DFT results

formula; symmetry; method; E_form [eV/atom]
TmCoGe2; Cmcm; r²SCAN; -0.58